DFT results

[RPBE] Li at the Mo Σ3 (111) symmetric tilt GB with [1-10] tilt axis (bcc), solute coverage of one atom per 0.69 nm² (remark: only its sign in r2SCAN was checked against measurements): free-surface minus interface segregation energy per solute atom (Rice-Wang, negative = embrittling), with the most stable site on either fracture surface = -1.46 eV
[HSE06 on r2SCAN geometries] amorphous In-Ga mixed oxide with a molar In-to-Ga ratio of 2:1, O atom (bonded to 3 In and 1 Ga; 3.31 Å from the defect) at interstitial H (charge +1; as a hydroxyl; nearest metals Ga at 2.4 Å, In at 2.6 Å, Ga at 2.9 Å, In at 2.9 Å and In at 3.1 Å) (remark: such values missed their lab check; a learned potential made the glass; the sign means little, as η is near 1): ¹⁷O quadrupolar coupling constant C_Q = -2.31 MHz
[HSE06 on r2SCAN geometries] amorphous Ga2O3, Ga atom (bonded to 5 O; 2.90 Å from the defect) at interstitial H (charge -1; as a hydroxyl; nearest metals Ga at 2.4 Å, Ga at 2.5 Å, Ga at 2.7 Å, Ga at 2.9 Å and Ga at 3.2 Å) (remark: such values missed their lab check; a learned potential made the glass; metals trap two of the electrons; includes a lasting rearrangement of the glass): C_Q(⁷¹Ga) = -16.0 MHz
[ωB97X-V] first-order saddle point on the gas-phase ligand-exchange pathway from ReCl5 + BH3 to ReHCl4 + BH2Cl, step 2 of 2 along the triplet reaction coordinate: length of the Re–Cl bond that is cleaved in the reaction = 3.09 Å, MBO of the Re–Cl bond that breaks in the reaction = 0.21, length of the B–H bond that is cleaved in the reaction = 2.09 Å, MBO of the B–H bond that breaks in the reaction = 0.06, r_Re–H (bond formed during the reaction) = 1.65 Å, MBO(Re–H) for the bond formed during the reaction = 0.87